{"compound": "HfVO4", "space_group": "P-421m", "system": "spins alternating (100) planes", "method": "DFT-PBEsol", "remark": "doubtful", "density of states N(E) averaged over approximately EF ± 0.4 eV [states/eV per atom]": 0.528}
{"compound": "YSi", "space_group": "Pm-3m, No. 221", "method": "LDA (VWN)", "remark": "doubtful: it includes the strain energy of another functional's geometry", "relative total energy (Cmcm phase taken as zero) [meV per atom]": 446.9}
{"compound": "Ta6CN2", "space_group": "P312, No. 149", "system": "(10-10) in-plane biaxial strain of -1.6%", "method": "BLYP", "V/N [A^3/atom]": 13.8}
{"compound": "Fe7CoNi6", "space_group": "P4/mmm, No. 123", "system": "-2.4% uniaxial strain parallel to [001]", "method": "DFT-PBEsol", "cell length a [Å]": 2.491, "c-axis lattice parameter [Å]": 24.14, "ρ [g/cc]": 8.893, "mean distance to the closest neighbouring atom [Å]": 2.462, "minimum first-shell distance around Co [Å]": 2.449, "maximum distance from Co to its first-shell neighbors [Å]": 2.491}
{"compound": "SeS2", "space_group": "C2, No. 5", "system": "(010) in-plane biaxial strain of +1%", "method": "PBE0", "calculated lowest direct bandgap [eV]": 2.940}
{"compound": "V3Pt", "space_group": "Pm-3n, No. 223", "system": "in the Ti3Pt lattice", "method": "DFT-PBE", "mean distance to the closest neighbouring atom [Å]": 2.595, "average distance from the V site to its 14 nearest neighbors [Å]": 2.930}
{"compound": "Ti6InAlC2", "space_group": "P4/mmm, No. 123", "system": "+6.75% shear deformation between [001] and [100]", "method": "DFT-PBEsol", "density of states N(E) averaged over approximately EF ± 0.2 eV [states/eV per atom]": 0.658, "strain energy [meV per atom]": 18.62, "shear stress component [GPa]": 5.968}
{"compound": "zinc-blende CdSe", "system": "at a pressure of 6 GPa", "method": "DFT-PBEsol", "cell length a [Å]": 5.905, "ρ [g/cc]": 6.175, "mean distance to the closest neighbouring atom [Å]": 2.557, "minimum first-shell distance around Se [Å]": 2.557, "maximum distance from Se to its first-shell neighbors [Å]": 2.557, "relative volume change [%]": -8.819, "expt.": "CdSe (zincblende, F-43m) at ambient pressure: density 5.74 g/cm³ (300 K); CdSe (β (cubic), F-43m) at ambient pressure: a = 6.05 Å"}